Computed values

hafnium indium carbide in R3m, (11-20)-oriented surface, film thickness 4.9 Å
functional: HSE12s
DOS within ~0.2 eV of E_F: 0.605 states/eV per atom

LaGa4Al in Cmcm, (110)-oriented surface, film thickness 4.3 Å
functional: SG4
DOS within ~0.2 eV of E_F: 0.505 states/eV per atom

ScIr2Ga4 in R-3m, (0001)-oriented surface, film thickness 6.9 Å
functional: DFT-PBEsol
DOS within ~0.2 eV of E_F: 0.608 states/eV per atom

Au8InSn2 in C2/m, (001)-oriented surface, film thickness 6.4 Å
functional: vdW-DF
DOS within ~0.2 eV of E_F: 0.389 states/eV per atom

Hf4VN4 in I4/m, (110)-oriented surface, film thickness 9.8 Å
functional: DFT-r2SCAN
DOS within ~0.2 eV of E_F: 0.445 states/eV per atom

Fe2Pd8Sb in C2/m, (100)-oriented surface, film thickness 20.0 Å
functional: DFT-r2SCAN
DOS within ~0.2 eV of E_F: 0.561 states/eV per atom
spin polarization around the Fermi energy: -42.55 %
largest on-site spin moment: 3.584 μ_B

BaRhPd2Ga4 in R-3m, (11-20) surface, 6.4 Å film
functional: DFT-HSE06
DOS within ~0.2 eV of E_F: 0.423 states/eV per atom

TiCrC in R3m, (11-20) surface, 7.4 Å film
functional: DFT-HSE06
DOS within ~0.2 eV of E_F: 0.399 states/eV per atom

AuBi in Fm-3m, (110)-oriented surface, film thickness 14.4 Å
functional: DFT-HSE06
DOS within ~0.2 eV of E_F: 0.417 states/eV per atom

Sc5Sb4S in I4/mmm, (110) surface, 11.4 Å film
functional: DFT-HSE06
DOS within ~0.2 eV of E_F: 0.205 states/eV per atom

LaRhGe in I41md, (110) surface, 7.6 Å film
functional: HISS+SOC
DOS within ~0.2 eV of E_F: 0.468 states/eV per atom

Ta4Ru5Zn in P4/mmm, (110) surface, 6.7 Å film
functional: DFT-PBEsol
remark: doubtful
DOS within ~0.2 eV of E_F: 0.733 states/eV per atom